DFT results

| Crystal | Theory | Strain and steric energy [eV per dimer] | Ionization energy [eV] |
|---|---|---|---|
| +0.5% strained H$_2$N-Si-NH-Si-Br dimer structure | DFT (PBE) | 0.35 | 4.68 |
| F–Si–Si–NH$_2$ surface dimer under −1% strain | DFT (PBE) | 0.13 | 4.65 |
| H–Si(NH)–O–Si(NH)–OCH3 dimers | DFT (PBE) | 1.83 | 3.72 |
| HO–Si–S–Si–OH dimer under +0.5% strain | DFT (PBE) | 0.14 | 4.64 |